Calculated properties

| Compound | Symmetry | Case | Theory | Remark | Result |
|---|---|---|---|---|---|
| Li4GeO4 | Cmcm | Sb on Ge's site, in the growth that favours it most | r2SCAN with HSE06 band edges | - | E_form at the VBM (q = +1) -2.13 eV; E_form at the VBM (q = 0) 1.63 eV; E_form at the VBM (q = -1) 6.28 eV |
| Ru5Al4Ge | P4/mmm, no. 123 | - | r2SCAN | - | real part ε_1 of the complex permittivity for 633 nm light 0.02 |
| substitutional Te at the SiO2/Si(110) interface, Si site, graded interface model | - | 0.8×10¹⁴ atoms/cm² | r2SCAN | another sort of site lies lower; a nearly equal site gives another shift; an idealized interface; this method failed its lab check | dopant segregation energy (interface minus Si bulk) -0.71 eV; upward shift of the SiO2 band edges relative to silicon caused by the dopant -0.01 eV |
| Hf2TiIrAu2Al3 | Amm2, no. 38 | - | r2SCAN | - | principal component of the electric field gradient at the iridium site -14.1 ×10²¹ V/m²; Ir-site field-gradient asymmetry parameter 0.21; abs(C_Q) for Ir 278 MHz; highest Ir NQR frequency 140 MHz |
| W3Os on amorphous SiO2 | - | - | r2SCAN | a learned potential made the glass | work of adhesion W_ad for rigid separation 1.394 J/m² |
| MnFeIr2 | P4/mmm, no. 123 | - | r2SCAN + spin-orbit coupling | - | orbital moment per Ir atom (M ∥ c) 0.086 μB; Fe orbital moment for magnetization along the a axis 0.098 μB; Ir orbital moment for magnetization along the a axis 0.114 μB |
| rhombohedral AgTaO3 | R3c, no. 161 | temp. 300 K | r2SCAN | - | lattice thermal conductivity 4.2 W/mK; isotopically pure lattice thermal conductivity 4.2 W/mK; lattice thermal conductivity at a crystallite size of 100 nm 4.0 W/mK; lattice thermal diffusivity 1.5 mm²/s; heat-capacity-weighted anharmonic linewidth (% of frequency) 5.3 |
| CaAs2O6 | P-31m | W on As's site, in the growth that favours it most | r2SCAN with HSE06 band edges | further charges may be stable | E_form at the VBM (q = +1) -1.89 eV; E_form at the VBM (q = 0) 1.89 eV |
| Pt4Cu3Ga | P4/mmm, no. 123 | - | r2SCAN | - | principal component of the electric field gradient at the platinum site 5.25 ×10²¹ V/m²; Pt-site field-gradient asymmetry parameter 0.75 |
| LaSc2Co9 | R-3m | - | r2SCAN + spin-orbit coupling | - | magnetocrystalline anisotropy coefficient 1.39 MJ/m³; magneto-crystalline anisotropy energy E_MCA 0.16 meV per magnetic atom; magnetic anisotropy field H_K 4.2 T |
| Mn2RuIr9 | P4/mmm | - | r2SCAN + spin-orbit coupling | - | magnetocrystalline anisotropy coefficient -7.07 MJ/m³; magneto-crystalline anisotropy energy E_MCA -3.7 meV per magnetic atom |
| NbN on InP(001) | - | - | r2SCAN | - | interfacial energy γ 1.14 J/m² |
| Sr2Ag4AuGa3 | P-4m2, no. 115 | - | r2SCAN | - | abs(C_Q) for Au 88.4 MHz; highest Au NQR frequency 44.2 MHz |
| Sc3Zr3FeBi2 | P-62m, no. 189 | - | r2SCAN | - | A^U 0.24 |
| AgInAlSe4 | I-4, no. 82 | - | r2SCAN+rVV10 | elastically unstable | C16 2.2 GPa |
| Ti2Ir | Cmcm, no. 63 | 193Ir Mössbauer resonance | r2SCAN | - | iridium quadrupole splitting Δ 1.93 mm/s; principal component of the electric field gradient at the iridium site 12.5 ×10²¹ V/m²; Ir-site field-gradient asymmetry parameter 0.09 |
| La2Ir2Ag | Immm, no. 71 | - | r2SCAN | - | abs(C_Q) for Ir 561 MHz; highest Ir NQR frequency 304 MHz |
| Cs2OsCl6 | Fm-3m, no. 225 | 189Os Mössbauer resonance | r2SCAN+rVV10 | - | Os Mössbauer quadrupole coupling constant e²qQ -27.85 mm/s; principal component of the electric field gradient at the osmium site -39.1 ×10²¹ V/m²; Os-site field-gradient asymmetry parameter 0.00 |
| IrSbXeF12 | Cc, no. 9 | - | r2SCAN+rVV10 | - | principal component of the electric field gradient at the iridium site 19.5 ×10²¹ V/m²; Ir-site field-gradient asymmetry parameter 0.67; abs(C_Q) for Ir 384 MHz; highest Ir NQR frequency 206 MHz |
| SbI3/PbFI heterobilayer | - | - | r2SCAN+rVV10 with HSE06 band edges | this method failed a lab check: barrier for holes | valence-band edge of PbFI above that of SbI3 -0.434 eV |
| Sr6Al7O16 | I-43d, no. 220 | temp. 600 K | r2SCAN | metallic, and in good metals electrons carry most of the heat; the lattice part leaves out scattering by electrons, so may be too high | lattice thermal conductivity at a crystallite size of 100 nm 1.9 W/mK; C_V/V 2.32 MJ/(m³ K); heat-capacity-weighted anharmonic linewidth (% of frequency) 4.1; cubic-to-harmonic force ratio in percent at classical thermal displacements 23 |
| PbFI on In2Se3-oct | - | - | HSE06 with a spin-orbit shift | - | calculated band gap E_g of In2Se3-oct 1.504 eV; calculated band gap E_g of PbFI 2.692 eV |
| ZnGeAs2 | P-4m2 | - | HSE06 + spin-orbit coupling | - | thermopower S (undoped, a direction, 300 K) -99 uV/K; thermopower S (undoped, a direction, 600 K) -91 uV/K; thermopower S (undoped, a direction, 900 K) -77 uV/K; undoped c-axis Seebeck coefficient at 300 K -146 uV/K; undoped c-axis Seebeck coefficient at 600 K -93 uV/K; undoped c-axis Seebeck coefficient at 900 K -66 uV/K |
| Ni2IrTe4 | C2/m, no. 12 | - | r2SCAN | - | abs(C_Q) for Ir 89.1 MHz; highest Ir NQR frequency 45.0 MHz |
| NaPr2IrO6 | P21/c | 193Ir Mössbauer spectrum | r2SCAN | - | iridium quadrupole splitting Δ 4.43 mm/s; principal component of the electric field gradient at the iridium site 28.7 ×10²¹ V/m²; Ir-site field-gradient asymmetry parameter 0.13 |
| C30H12F6N2O2S4 | P-1, no. 2 | - | r2SCAN+rVV10 shifted to the HSE06 gap | - | optical absorption coefficient for vertical transitions at a wavelength of 589 nm 14 per μm |
| ZnAuO2 | R-3m, no. 166 | - | r2SCAN | - | abs(C_Q) for Au 436 MHz; highest Au NQR frequency 218 MHz |
| BaSr2O3 | P-3m1, no. 164 | Gd_Sr, growth conditions giving the lowest defect formation energy | r2SCAN with HSE06 band edges | further charges may be stable | E_form at the VBM (q = +1) -3.66 eV; E_form at the VBM (q = 0) 0.49 eV |
| α-Al2O3 | R-3c, no. 167 | (Cl_O–Hf_Al) defect complex | HSE06 | Cl_O–Hf_Al(0) is lower with its parts further apart | (+1/0) donor level above the valence band 7.03 eV; (+1/0) donor level below the conduction band 1.08 eV |
| ZrI2 | Pmn21 | - | HSE06 + spin-orbit coupling | - | thermoelectric power of the undoped crystal at 300 K -23 uV/K; thermoelectric power of the undoped crystal at 600 K -58 uV/K |
| SiAs4Te7 | P-3m1, no. 164 | holes | HSE06 + spin-orbit coupling | - | thermopower at 300 K for a doping level of 1e+21 cm⁻³ 6 uV/K |
| AgPdZr2F11 | C2/m | neutral Zr vacancy, Zr-rich | r2SCAN | ends as Ag on Zr's site beside a vacancy of Ag | ΔE_f 15.15 eV |